Simulation summary

PBEsol ΔSCF on r2SCAN+rVV10 geometries run on clean monoclinic HfO2(-111) slab, Cl atom (bonded to Si, and to Hf of the surface; Cl-Si 2.15 Å, Cl-surface Hf 2.83 Å) of intact adsorbed Si2Cl6, coverage 0.76 per nm² (remark: its lab check passed, but had no case like this; at best metastable, as a reacted form is lower) finished: Cl 2p3/2 binding energy (referenced to the vacuum level of the adsorbate-free surface, calibrated to one measured line) = 205.04 eV
r2SCAN on r2SCAN+rVV10 geometries run on clean CoSi2(111) surface with Si–Co–Si trilayer termination, surface Co atom (bonded to 7 Si, and to Zr of the adsorbate; 0.6 Å below the adsorbate-free surface's top heavy atom; one of 3 alike) beside intact adsorbed ZrCp(NMe2)3, coverage 0.91 per nm² (remark: partly dissociated, with a bond stretched by over 18%) finished: Bader atomic charge q(Co) in the electronic ground state = -1.15 e, Bader charge of Co with the core hole (hole charge included) = -0.86 e
DD-PBE0 on HSE06 geometries run on α-Al2O3, La_Al-Y_Al complex, charge +2, spin 1, about C1 symmetry, nucleus: O with 3 Al at 1.86 to 1.92 Å, 1 O at 2.11 Å and 1 La at 2.24 Å, 2.11 Å from the atom with the most spin finished: isotropic ¹⁷O HFCC = -38.0 MHz, anisotropic ¹⁷O hyperfine coupling constant b (A∥ = a + 2b) = -26.9 MHz, e²qQ/h for ¹⁷O = -4.49 MHz, N↑ − N↓ in the atom's Voronoi cell = 0.310 electrons
PBEsol on r2SCAN geometries run on Pt [Fm-3m, No. 225], Mn substituting for Pt at the unstable stacking fault for 1/6[11-2] slip on (111) (remark: not checked against measurements) finished: segregation energy at the site closest to the fault plane (negative = bound) = 0.029 eV, E_seg at the most stable site near the fault, negative for binding = -0.038 eV
TASK on r2SCAN geometries run on α-phase Ga2O3 (space group R-3c) with 3.12% of the Ga atoms replaced by Ti (1.3×10²¹ cm⁻³), periodic array of neutral dopants, at the undoped r2SCAN lattice, site symmetry 1, no spin-orbit coupling (remark: not checked against measurements; another form is close in energy, and other methods may prefer it) finished: total moment μ_tot per dopant = 1 Bohr magnetons, μ(Ti) = 0.94 Bohr magnetons, contribution of Ti's neighbours to the magnetic moment = -0.08 Bohr magnetons
DD-PBE0 run on O vacancy holding one H in amorphous Sn-Zn oxide (Sn:Zn = 1:1) (remark: a learned potential made the glass; not checked against measurements; in r2SCAN it would probably ionise first at some sites) finished: σ over sites of the lowest single-hop barrier for metal-bonded H to hydroxyl, charge +1 = 0.38 eV
DD-PBE0 on HSE06 geometries run on ZnO, Li_Zn-V_Zn complex, charge -1, spin 1, about C1 symmetry, nucleus: Zn with 4 O at 1.95 to 1.97 Å, 1.97 Å from the atom with the most spin, the lower in isotropic coupling's size of 2 such finished: ⁶⁷Zn quadrupolar coupling constant CQ = 8.74 MHz, N↑ − N↓ in the atom's Voronoi cell = 0.008 electrons
HSE06+D3(BJ)//r2SCAN+rVV10 run on a single Sn adatom on monolayer 1T-PtSe2, unreacted with the surface (remark: the same calculation in r2SCAN+rVV10 missed its lab check) finished: Eb = E_slab + E_atom − E_slab+atom = 1.67 eV
r2SCAN with semicore states run on amorphous In2O3, In atom (bonded to 6 O at 2.13 to 2.23 Å) (the lower in coupling of 2 such), defect-free, quenched sample 6 (remark: such values missed their lab check, which had only other elements; a learned potential made the glass) finished: C_Q(¹¹⁵In) = 162 MHz
DFT-r2SCAN run on a-InZnO (In:Zn = 1:3), O atom (bonded to 4 Zn; 3.73 Å from the defect) at interstitial H (charge +1; as a hydroxyl; nearest metals Zn at 2.4 Å, Zn at 2.4 Å, Zn at 2.5 Å, Zn at 2.5 Å and In at 3.0 Å) (remark: such values missed their lab check; a learned potential made the glass; includes a lasting rearrangement of the glass; the sign means little, as η is near 1) finished: ¹⁷O QCC (C_Q) = 2.53 MHz, asymmetry ηQ of the quadrupole coupling tensor = 0.98
PBEsol ΔSCF on r2SCAN+rVV10 geometries run on OH- and H-passivated Si(100)-2×1 (one of each per dimer, OH lining one side of the row and H the other), C atom (bonded to 3 H and Al) of intact adsorbed AlMeCl2, coverage 0.85 per nm² (remark: not checked against measurements; the surface is metastable, as it has a lower form) finished: core-level C 1s binding-energy shift (relative to C bonded to 3 H and Al in gaseous AlMeCl2) = -2.16 eV
HSE06 on r2SCAN geometries run on a-InZnO (In:Zn = 1:2), In atom (bonded to 5 O; 3.68 Å from the defect) at an O vacancy holding one H (charge +1; as H on metal; the missing O was bonded to 3 Zn; nearest metals Zn at 1.7 Å, Zn at 1.8 Å, Zn at 2.7 Å, Zn at 2.9 Å and Zn at 3.2 Å) (remark: such values missed their lab check, which had only other elements; a learned potential made the glass) finished: C_Q(¹¹⁵In) = 304 MHz
r2SCAN-D4//ωB97X-D3(BJ) run on gas-phase abstraction MoHCp(CO)3 + Cl → MoCp(CO)3 + HCl (remark: the same calculation in ωB97M-V missed its lab check on activation energies) finished: 298 K activation enthalpy for the doublet channel measured from the separated-reactant asymptote = -108.5 kJ mol⁻¹
ωB97X-D3(BJ) run on reaction of Ga(CH3)2I with HI to form Ga(CH3)I2 and CH4 in the gas phase finished: singlet TS entropy relative to isolated reactants (T = 298 K, p = 1 bar) = -143.5 J/(mol K), ΔZPVE from the separated reactants to the singlet TS = 0.8 kJ mol⁻¹
LAK on r2SCAN geometries run on a-GaZnO (Ga:Zn = 1:1), Zn atom (with a share of the trapped electrons; neighbours O at 1.95, 1.96 and 2.50 Å; nearest metal Ga at 2.34 Å; 2.27 Å from the defect) at interstitial H (charge -1; as a hydroxyl; nearest metals Zn at 2.2 Å, Zn at 2.3 Å, Zn at 2.4 Å, Zn at 2.5 Å and Zn at 2.8 Å) (remark: such values missed their lab check; a learned potential made the glass; metals trap two of the electrons; includes a lasting rearrangement of the glass) finished: ⁶⁷Zn quadrupole coupling constant (C_Q) = 44.1 MHz, asymmetry ηQ of the quadrupole coupling tensor = 0.48
ωB97M-V/SMD//B3LYP-D4 run on wet-chemical oxidation of the Ge–Ge bond in the germanium model GeH(GeH3)(OH)-GeH3 with aqueous H2SO5 as the oxidant, 3 further explicit waters, etchant at 1 mol/L, its parts already together, multistep oxidation (remark: this method missed its lab check) finished: free energy of the pre-reaction complex with respect to the isolated reactants at 25 °C = 5.4 kJ mol⁻¹, ΔG of the first intermediate (adduct) vs. separated reactants at 25 °C = 12.8 kJ mol⁻¹, second-intermediate free energy referenced to the free reactants (adduct, 25 °C) = 18.8 kJ mol⁻¹, ΔGPC relative to isolated reactants (T = 25 °C) = -379.4 kJ mol⁻¹
transition-state theory on r2SCAN+rVV10 run on amorphous-phase Hf2Si2O5N2, reaction Si-N + HCl → Si-Cl + H-N of one molecule with one Si-N bond, at one 1.75 Å bond picked for a low transition state, with the attacked Si bonded to 2 O and 2 N, and the leaving N to 3 Si at angles of 110° and 120° to the bond (remark: not checked against measurements; a learned potential made the glass; other bonds change too; may be several orders of magnitude too high; the search is unsure in glasses with a metal; the attacked bond doesn't fully break; a higher saddle may lie on the way; no tunnelling or back reaction) finished: log₁₀ k_eff (effective rate per bond in s⁻¹, equilibrium with 1 bar gas, 25 °C) = -17.4
DD-r2SCAN + one-dimensional multiphonon theory with HSE06 coupling run on wurtzite GaN [P63mc], Be on Ga's site next to Ca on Ga's site, net spin 1 μB at charge -1 and 0 μB at charge -2 (remark: the pair isn't bound at some charges; from an extrapolated curve; other routes probably dominate; such values missed their lab check badly, and real capture can be far faster) finished: σp (direct multiphonon, 300 K, q = -2) = 4.8e-17 cm²
ωB97X-D3(BJ) run on vapor-phase ligand metathesis of MoH(O)2Cl with SiH4 giving MoH2(O)2 and SiH3Cl finished: Mo-H distance (new bond, first product) = 1.72 Å, Mayer bond order of the new Mo-H bond in the first product = 0.94, first product's Hirshfeld charge on molybdenum = 0.86 e, Si-Cl distance (new bond, second product) = 2.05 Å, Si-Cl Mayer BO (bond formed, product 2) = 1.13, Hirshfeld partial charge q(Si) in the second product = 0.34 e
rev-vdW-DF2 run on SiH3OC(CH3)(CHC(CH3)(O)) adsorbed on Ni/Si-terminated NiSi(010) (axes b < a < c) (remark: a lower, chelated state may have been missed) finished: zero-point energy change on adsorption (ΔZPE) = -0.07 eV, adsorbate net charge from Bader charge analysis = -2.19 e, work-function difference between the surface with and without the adsorbate, one adsorbate per 1.16 nm² = -0.23 eV, largest harmonic frequency of the adsorbed species = 3058 cm-1
harmonic transition-state theory on RPBE//rev-vdW-DF2 run on reaction Rh(cod)(Cp)* + O* → Rh(Cp)* + cyclo[CH(O)CH2CH2CHCHCH2CH2CH]* on Rh(100), cod: 1,5-cyclooctadiene (remark: the path may rise further; the barrier may be too low, as DFT didn't follow the whole path; only an estimate, as no saddle converged) finished: log10 of the forward rate constant in s⁻¹ at 200 °C, per site at unit coverages = -12.4, log10 of the forward rate constant in s⁻¹ at 300 °C, per site at unit coverages = -7.8, log10 of the forward rate constant in s⁻¹ at 400 °C, per site at unit coverages = -4.6, log10 kb (s⁻¹ per site, unit coverages) at 300 °C = -11.5
r2SCAN + T-matrix and Boltzmann transport run on β-Ga2O3, Se_O center, threefold (two octahedral Ga neighbors) O site, charge +2, Se relaxed off the site, no free-carrier scattering, 1e20 defects/cm³ (remark: this method missed its lab check on dopants that give free carriers; the defect's scattering is probably a little low) finished: average phonon-defect relaxation rate 1/τ at 1.5 THz, force-constant change only = 10 ns⁻¹, average phonon-defect relaxation rate 1/τ at 2 THz, force-constant change only = 43 ns⁻¹, average phonon-defect relaxation rate 1/τ at 3 THz, force-constant change only = 100 ns⁻¹, average phonon-defect relaxation rate 1/τ at 4 THz, force-constant change only = 120 ns⁻¹, average phonon-defect relaxation rate 1/τ at 6 THz, force-constant change only = 140 ns⁻¹
DFT-HSE06 run on zinc-blende SiGe [F-43m], P on Ge's site next to a vacancy of Si, an ordered alloy, net spin 0 μB at charge +1 and 1 μB at charge 0 finished: charge-state transition level (0/+1) referenced to the VBM = 0.11 eV, donor ionization energy (0/+1) = 0.98 eV
PBE0-D3(BJ) run on gas-phase reaction TaF5(PH3) → TaF5 + PH3 (remark: not checked against measurements) finished: entropy of reaction at 298 K and 1 bar = 132 J/(mol K)